Relaxed structures from a DFT study of Cu on Ga's site at the Ga core of the 30° Shockley partial in GaP (F-43m)

They can include metastable forms and reference structures, such as a clean host or a free molecule. Learned potentials proposed many of the starting structures, and made any amorphous part.

The defect in the dipole's cell (CuGa287P288, charge -2), relaxed in r2SCAN:
576
Lattice="20.6184 -18.908 0.9328 19.5518 18.908 -0.8187 0 0 15.4207" pbc="T T T"
P 12.016 9.056 -0.351
Ga 27.621 9.827 -0.275
P 16.535 5.898 -0.176
Ga 25.445 6.666 -0.196
P 18.74 9.033 -0.157
P 25.412 9.026 -0.2
Ga 14.264 9.838 -0.221
Ga 20.967 9.815 -0.15
P 14.288 12.191 -0.203
P 21.073 2.74 -0.067
Ga 16.6 3.544 -0.112
Ga 23.293 3.524 -0.092
P 23.225 5.884 -0.145
Ga 18.767 6.677 -0.144
P 20.969 12.175 -0.117
Ga 16.522 12.977 -0.123
Ga 23.186 12.958 -0.143
P 23.21 15.319 -0.072
Ga 21.185 0.381 0.043
P 16.593 15.335 -0.045
Ga 18.823 16.128 -0.014
P 12.471 -0.438 0.14
Ga 14.627 0.402 0.052
Ga 25.833 -2.754 0.22
Ga 12.491 -2.804 0.278
P 30.439 -3.442 0.368
Ga 10.313 -6.058 0.452
Ga 30.422 -5.818 0.459
P 10.345 -3.741 0.457
P 8.068 -6.738 0.571
Ga 5.859 -2.789 0.689
Ga 32.742 -2.725 0.776
P 5.905 -0.41 0.825
Ga 3.754 0.424 0.93
P 39.64 -0.409 1.064
Ga 37.425 0.386 1.108
P 32.881 -0.362 1.222
P 4.056 2.774 1.156
Ga 6.324 3.548 1.218
P 6.384 5.909 1.317
Ga 33.168 3.599 1.442
P 33.197 5.953 1.482
Ga 8.639 6.674 1.496
P 9.213 -0.598 1.616
P 10.985 2.702 1.623
P 30.956 2.879 1.61
Ga 28.761 6.726 1.613
P 28.742 9.075 1.634
Ga 10.9 9.875 1.553
Ga 13.213 3.539 1.731
P 13.162 5.898 1.656
P 26.561 5.896 1.724
Ga 15.404 6.681 1.739
P 15.389 9.036 1.717
Ga 24.301 9.809 1.737
P 17.726 2.746 1.839
P 24.409 2.742 1.84
Ga 19.952 3.529 1.849
Ga 26.624 3.529 1.774
P 19.887 5.886 1.792
Ga 22.112 6.668 1.783
P 22.081 9.027 1.773
Ga 17.623 9.823 1.77
P 17.639 12.181 1.804
P 24.295 12.168 1.766
Ga 19.866 12.969 1.823
P 28.894 -0.397 1.882
Ga 24.544 0.381 1.935
P 19.921 15.33 1.904
Ga 22.141 16.129 1.886
P 15.65 -0.397 2.032
P 22.325 -0.405 1.973
Ga 11.304 0.38 1.994
Ga 17.863 0.392 1.99
P 18.008 -16.147 2.124
Ga 20.226 -15.349 2.091
P 20.23 -3.544 2.107
Ga 15.775 -2.756 2.132
Ga 22.459 -2.763 2.108
P 20.293 -12.985 2.166
Ga 15.86 -12.186 2.224
Ga 22.523 -12.197 2.175
P 15.864 -9.826 2.247
P 22.548 -9.834 2.201
Ga 18.084 -9.045 2.204
Ga 24.786 -9.049 2.242
P 18.063 -6.685 2.187
P 24.779 -6.688 2.216
Ga 20.289 -5.903 2.17
P 13.569 -3.558 2.222
P 26.978 -3.535 2.192
Ga 29.226 -2.72 2.22
Ga 30.959 0.609 2.234
Ga 13.609 -5.919 2.264
Ga 27.022 -5.894 2.28
Ga 9.188 -2.886 2.308
P 29.281 -9.857 2.387
Ga 11.417 -9.075 2.374
P 11.401 -6.723 2.4
P 31.539 -6.659 2.434
Ga 6.955 -5.96 2.512
Ga 33.798 -5.902 2.646
P 6.974 -3.607 2.563
Ga 7.211 0.395 2.632
P 33.842 -3.544 2.736
Ga 36.104 -2.787 2.826
P 2.731 -0.408 2.864
Ga 0.527 0.399 2.919
P 36.341 -0.423 3.031
Ga 34.14 0.348 3.119
P 7.497 2.714 3.133
P 34.248 2.748 3.33
Ga 32.096 6.718 3.429
Ga 9.777 3.454 3.475
Ga 29.892 3.684 3.548
P 9.774 5.841 3.457
P 29.858 6.014 3.541
P 12.016 9.048 3.509
Ga 12.014 6.674 3.559
Ga 14.262 9.833 3.632
Ga 27.632 9.833 3.579
P 14.35 2.745 3.701
P 27.73 2.749 3.698
Ga 16.591 3.529 3.748
P 16.531 5.885 3.681
P 23.231 5.887 3.709
Ga 18.764 6.671 3.713
Ga 25.451 6.676 3.657
P 18.744 9.03 3.699
P 25.417 9.036 3.654
Ga 20.971 9.817 3.705
P 14.28 12.194 3.658
P 20.983 12.179 3.738
Ga 16.521 12.971 3.735
Ga 23.204 12.968 3.711
Ga 27.814 0.361 3.828
P 21.077 2.742 3.786
Ga 23.296 3.526 3.762
P 16.578 15.331 3.826
P 23.26 15.334 3.781
Ga 18.811 16.125 3.845
P 19.004 -0.402 3.91
P 25.61 -0.409 3.903
Ga 14.474 0.396 3.93
Ga 21.214 0.385 3.891
P 21.33 -16.139 4.014
Ga 23.565 -15.34 4.024
Ga 19.112 -2.76 4.024
P 12.23 -0.414 4.039
Ga 16.9 -15.357 4.068
P 16.959 -12.987 4.136
P 23.639 -12.979 4.106
Ga 19.178 -12.199 4.101
P 19.196 -9.834 4.128
Ga 21.424 -9.049 4.125
P 21.409 -6.688 4.107
Ga 16.95 -5.906 4.116
Ga 23.645 -5.908 4.129
P 16.897 -3.547 4.056
P 23.589 -3.55 4.057
Ga 12.437 -2.768 4.138
Ga 25.828 -2.761 4.09
Ga 25.881 -12.195 4.168
P 25.916 -9.83 4.184
Ga 14.755 -9.053 4.186
P 14.734 -6.696 4.176
P 28.175 -6.663 4.238
P 30.444 -3.443 4.237
P 12.543 -9.844 4.27
Ga 28.163 -9.037 4.289
Ga 10.258 -5.9 4.316
Ga 30.425 -5.828 4.328
P 10.219 -3.507 4.328
P 8.06 -6.718 4.428
Ga 5.934 -2.788 4.538
P 6.185 -0.42 4.635
Ga 32.745 -2.742 4.67
Ga 31.016 0.613 4.719
Ga 3.934 0.397 4.753
P 39.577 -0.41 4.936
Ga 37.369 0.388 5.008
P 4.087 2.761 5.002
P 33.067 -0.417 5.081
Ga 6.343 3.536 5.059
P 6.393 5.901 5.161
Ga 33.189 3.597 5.283
P 33.205 5.952 5.337
Ga 8.643 6.672 5.346
P 30.99 2.863 5.428
Ga 10.898 9.874 5.412
P 10.942 2.678 5.504
P 13.15 5.879 5.517
Ga 28.757 6.73 5.492
P 28.74 9.078 5.496
Ga 13.193 3.514 5.596
Ga 26.615 3.533 5.616
P 19.888 5.886 5.647
P 26.557 5.899 5.58
Ga 15.396 6.67 5.592
Ga 22.113 6.666 5.637
P 15.386 9.028 5.568
P 22.08 9.025 5.629
Ga 17.621 9.817 5.623
Ga 24.299 9.805 5.593
P 24.289 12.162 5.628
P 29.07 -0.35 5.732
P 17.73 2.747 5.693
P 24.402 2.742 5.696
Ga 19.956 3.529 5.703
P 17.642 12.176 5.656
Ga 19.868 12.967 5.672
P 19.928 15.329 5.749
Ga 22.148 16.133 5.725
P 15.671 -0.402 5.83
P 22.303 -0.408 5.843
Ga 17.878 0.392 5.812
Ga 24.513 0.38 5.82
P 17.994 -16.146 5.985
Ga 20.216 -15.347 5.951
P 20.288 -12.983 6.023
Ga 22.517 -12.191 6.032
P 18.061 -6.685 6.047
Ga 20.286 -5.905 6.028
P 13.572 -3.564 6.044
P 20.226 -3.546 5.966
P 27 -3.518 6.049
Ga 15.777 -2.761 5.972
Ga 22.453 -2.766 5.965
Ga 11.174 0.371 6.044
Ga 15.865 -12.185 6.08
P 15.865 -9.826 6.107
P 22.548 -9.829 6.057
Ga 18.085 -9.046 6.062
Ga 24.787 -9.043 6.101
P 24.785 -6.68 6.072
Ga 13.613 -5.924 6.104
Ga 27.031 -5.882 6.142
Ga 29.256 -2.69 6.105
P 29.282 -9.859 6.242
Ga 11.416 -9.079 6.196
P 11.404 -6.728 6.192
P 31.533 -6.661 6.299
Ga 6.949 -5.971 6.38
Ga 9.156 -2.883 6.378
Ga 33.791 -5.904 6.519
P 6.949 -3.622 6.458
P 33.823 -3.547 6.615
Ga 36.082 -2.778 6.701
P 2.761 -0.402 6.653
Ga 0.55 0.398 6.731
Ga 7.079 0.412 6.687
P 36.265 -0.409 6.932
P 7.459 2.74 7.011
P 9.155 -0.591 7.064
Ga 34.045 0.403 7.076
P 34.233 2.778 7.2
Ga 9.753 3.474 7.345
P 9.765 5.853 7.315
Ga 32.088 6.722 7.283
Ga 29.902 3.58 7.392
P 29.873 5.945 7.387
Ga 12.009 6.68 7.415
P 12.015 9.051 7.366
Ga 27.62 9.827 7.436
P 27.715 2.762 7.545
P 16.534 5.898 7.537
Ga 25.444 6.667 7.515
P 25.411 9.027 7.511
Ga 14.264 9.832 7.483
P 14.287 12.183 7.512
Ga 27.9 0.402 7.639
P 14.373 2.746 7.555
P 21.072 2.74 7.644
Ga 16.6 3.544 7.6
Ga 23.293 3.524 7.62
P 23.225 5.884 7.566
Ga 18.767 6.677 7.568
P 18.74 9.033 7.556
Ga 20.966 9.815 7.561
P 20.968 12.174 7.596
Ga 16.522 12.975 7.583
Ga 23.186 12.958 7.568
P 23.211 15.319 7.641
P 25.672 -0.398 7.731
P 16.591 15.33 7.675
Ga 18.821 16.126 7.694
P 18.966 -0.4 7.773
Ga 14.627 0.402 7.762
Ga 21.185 0.381 7.755
P 21.336 -16.141 7.86
Ga 16.897 -15.355 7.936
Ga 23.572 -15.344 7.867
P 16.881 -3.542 7.913
P 23.592 -3.544 7.907
Ga 19.101 -2.758 7.881
Ga 25.831 -2.755 7.941
P 12.471 -0.438 7.851
P 16.957 -12.986 7.995
P 23.641 -12.983 7.953
Ga 19.177 -12.199 7.96
Ga 25.885 -12.205 8.017
P 19.198 -9.834 7.984
P 25.915 -9.838 8.038
Ga 14.744 -9.05 8.042
Ga 21.425 -9.049 7.982
P 14.72 -6.689 8.034
P 21.412 -6.688 7.961
Ga 16.939 -5.903 7.973
Ga 23.646 -5.904 7.983
Ga 12.491 -2.804 7.989
P 12.524 -9.825 8.124
Ga 28.16 -9.039 8.145
P 28.171 -6.666 8.096
P 30.433 -3.444 8.113
Ga 10.313 -6.057 8.163
Ga 30.42 -5.822 8.198
P 10.344 -3.741 8.168
P 8.068 -6.737 8.282
Ga 5.859 -2.789 8.401
P 5.904 -0.41 8.536
Ga 32.733 -2.736 8.59
Ga 3.753 0.423 8.642
P 39.635 -0.411 8.775
Ga 37.418 0.38 8.85
P 4.055 2.773 8.867
Ga 6.323 3.547 8.929
P 32.885 -0.374 8.968
P 6.383 5.908 9.028
Ga 33.166 3.591 9.165
P 33.197 5.948 9.19
Ga 8.637 6.675 9.208
P 9.213 -0.598 9.327
P 10.985 2.702 9.335
P 30.956 2.867 9.325
Ga 28.762 6.724 9.322
P 28.742 9.074 9.342
Ga 10.896 9.889 9.267
Ga 13.213 3.54 9.442
P 13.161 5.899 9.368
P 26.561 5.897 9.433
Ga 15.401 6.688 9.45
P 15.384 9.045 9.43
Ga 24.3 9.809 9.447
P 24.41 2.741 9.55
Ga 26.624 3.53 9.488
P 19.886 5.887 9.503
Ga 22.111 6.668 9.494
P 22.08 9.028 9.484
Ga 17.618 9.829 9.48
P 17.632 12.186 9.517
P 24.294 12.168 9.477
Ga 19.858 12.97 9.533
P 28.9 -0.419 9.602
Ga 24.547 0.379 9.65
P 17.725 2.747 9.551
Ga 19.952 3.529 9.56
P 19.913 15.331 9.616
Ga 22.134 16.128 9.597
P 15.65 -0.397 9.743
P 22.326 -0.406 9.683
Ga 11.304 0.38 9.704
Ga 17.863 0.393 9.701
P 18.005 -16.15 9.84
Ga 20.222 -15.351 9.804
P 20.23 -3.545 9.815
Ga 15.776 -2.756 9.843
Ga 22.459 -2.764 9.817
P 20.291 -12.987 9.877
Ga 15.858 -12.188 9.937
Ga 22.52 -12.2 9.886
P 22.545 -9.837 9.912
Ga 18.084 -9.046 9.914
P 18.063 -6.686 9.897
P 24.772 -6.692 9.925
Ga 20.288 -5.904 9.88
P 13.57 -3.558 9.933
P 26.968 -3.538 9.898
P 15.864 -9.827 9.957
Ga 24.781 -9.052 9.954
Ga 13.609 -5.92 9.974
Ga 27.013 -5.895 9.999
Ga 9.188 -2.886 10.02
Ga 29.229 -2.753 10.012
Ga 30.957 0.601 9.983
P 29.28 -9.858 10.1
Ga 11.417 -9.076 10.083
P 11.402 -6.723 10.11
P 31.54 -6.653 10.155
Ga 6.954 -5.96 10.223
P 6.973 -3.607 10.274
Ga 7.211 0.395 10.343
Ga 33.796 -5.846 10.351
P 33.785 -3.532 10.522
Ga 36.026 -2.809 10.535
P 2.728 -0.409 10.574
Ga 0.523 0.395 10.633
P 36.321 -0.437 10.75
P 7.497 2.714 10.844
Ga 34.116 0.332 10.915
P 34.251 2.751 11.045
Ga 32.096 6.718 11.138
Ga 9.777 3.456 11.186
P 9.774 5.843 11.167
P 29.858 6.014 11.249
P 12.015 9.056 11.22
Ga 29.893 3.683 11.261
Ga 12.013 6.683 11.27
Ga 27.632 9.832 11.288
Ga 14.256 9.859 11.344
P 14.35 2.747 11.412
P 27.731 2.749 11.407
P 16.529 5.891 11.392
P 23.232 5.887 11.419
Ga 18.762 6.675 11.423
Ga 25.451 6.676 11.367
P 18.74 9.034 11.409
P 25.417 9.037 11.364
Ga 20.967 9.819 11.416
P 14.266 12.213 11.372
P 20.978 12.181 11.448
Ga 16.502 12.985 11.446
Ga 23.2 12.969 11.421
Ga 27.827 0.359 11.54
P 21.078 2.742 11.496
Ga 16.59 3.534 11.459
Ga 23.296 3.525 11.472
P 16.553 15.339 11.535
P 23.255 15.335 11.492
P 19.005 -0.402 11.62
P 25.616 -0.41 11.613
Ga 14.475 0.397 11.641
Ga 21.215 0.384 11.601
Ga 18.784 16.123 11.554
P 21.327 -16.142 11.725
Ga 23.561 -15.343 11.734
Ga 19.114 -2.76 11.735
P 12.23 -0.413 11.749
Ga 16.893 -15.353 11.784
P 16.961 -12.983 11.848
P 23.636 -12.982 11.816
Ga 19.178 -12.196 11.813
P 19.196 -9.832 11.839
Ga 21.423 -9.049 11.836
P 21.407 -6.689 11.817
Ga 16.951 -5.906 11.826
Ga 23.642 -5.908 11.839
P 16.899 -3.547 11.766
P 23.585 -3.55 11.767
Ga 12.438 -2.767 11.848
Ga 25.824 -2.766 11.799
Ga 25.877 -12.198 11.878
P 25.911 -9.835 11.894
Ga 14.755 -9.052 11.896
P 14.735 -6.695 11.886
P 28.172 -6.668 11.944
P 30.514 -3.415 11.929
P 12.543 -9.844 11.979
Ga 28.155 -9.033 11.998
Ga 10.258 -5.901 12.026
Ga 30.408 -5.76 12.027
P 10.22 -3.507 12.038
P 8.06 -6.719 12.137
Ga 5.93 -2.788 12.249
P 6.184 -0.42 12.345
Cu 32.712 -2.749 12.374
Ga 3.933 0.397 12.463
Ga 31.07 0.602 12.468
P 39.573 -0.413 12.647
Ga 37.358 0.376 12.719
P 4.087 2.76 12.712
P 33.052 -0.5 12.813
Ga 6.342 3.537 12.77
P 6.394 5.902 12.871
Ga 33.188 3.605 12.991
P 33.205 5.959 13.047
P 30.989 2.87 13.139
Ga 8.643 6.678 13.055
Ga 10.897 9.901 13.115
P 10.942 2.679 13.214
P 13.15 5.883 13.226
Ga 28.758 6.73 13.2
P 28.741 9.078 13.206
Ga 13.193 3.517 13.306
Ga 26.616 3.533 13.323
P 26.558 5.9 13.289
Ga 15.394 6.679 13.303
Ga 22.113 6.667 13.346
P 15.381 9.038 13.279
P 22.079 9.026 13.338
Ga 17.617 9.824 13.334
Ga 24.299 9.805 13.303
P 24.289 12.162 13.337
P 29.081 -0.349 13.436
P 17.731 2.747 13.402
P 24.403 2.741 13.406
Ga 19.956 3.529 13.412
P 19.888 5.887 13.356
P 17.635 12.182 13.365
Ga 19.861 12.97 13.383
Ga 22.141 16.133 13.435
P 15.671 -0.402 13.54
Ga 17.878 0.393 13.521
Ga 24.515 0.379 13.525
P 19.919 15.331 13.456
P 22.304 -0.408 13.553
P 17.992 -16.151 13.695
Ga 20.21 -15.349 13.661
P 20.287 -12.984 13.733
Ga 22.516 -12.191 13.742
Ga 20.287 -5.904 13.739
P 20.228 -3.545 13.677
Ga 15.778 -2.76 13.682
Ga 22.455 -2.766 13.676
Ga 29.269 -2.704 13.738
Ga 15.864 -12.181 13.789
P 15.866 -9.821 13.817
P 22.546 -9.83 13.767
Ga 18.086 -9.043 13.772
Ga 24.785 -9.043 13.809
P 18.062 -6.683 13.758
P 24.783 -6.681 13.782
Ga 13.614 -5.923 13.814
Ga 27.028 -5.877 13.839
P 13.573 -3.564 13.754
P 26.996 -3.515 13.756
Ga 11.174 0.372 13.755
P 29.284 -9.855 13.949
Ga 11.417 -9.079 13.906
P 11.405 -6.728 13.902
P 31.539 -6.64 13.989
Ga 6.948 -5.971 14.09
Ga 9.155 -2.883 14.088
Ga 33.786 -5.826 14.232
P 6.949 -3.623 14.167
P 33.786 -3.495 14.244
Ga 36.02 -2.79 14.413
P 2.762 -0.402 14.363
Ga 0.551 0.397 14.436
Ga 7.079 0.412 14.396
P 36.252 -0.409 14.643
Ga 34.024 0.426 14.704
P 7.459 2.741 14.721
P 9.155 -0.591 14.773
P 34.237 2.794 14.91
P 9.766 5.855 15.024
Ga 32.089 6.725 14.991
Ga 9.754 3.475 15.055
Ga 29.901 3.588 15.091
P 29.872 5.951 15.1
Ga 12.01 6.684 15.123
Ga 27.897 0.403 15.319
P 14.373 2.746 15.264
P 27.715 2.764 15.253
P 25.671 -0.397 15.44
P 18.966 -0.4 15.483
P 21.337 -16.141 15.569
Ga 16.897 -15.348 15.641
Ga 23.572 -15.343 15.577
P 16.882 -3.542 15.624
P 23.594 -3.543 15.622
Ga 19.101 -2.758 15.591
P 16.961 -12.98 15.704
P 23.642 -12.982 15.662
Ga 19.179 -12.195 15.669
Ga 25.886 -12.204 15.726
P 19.2 -9.831 15.695
P 25.917 -9.836 15.747
Ga 21.427 -9.047 15.692
P 14.72 -6.688 15.744
P 21.414 -6.686 15.672
Ga 16.939 -5.902 15.684
Ga 23.648 -5.903 15.693
P 12.524 -9.823 15.836
Ga 14.745 -9.048 15.753
Ga 28.162 -9.037 15.849
P 28.172 -6.663 15.799
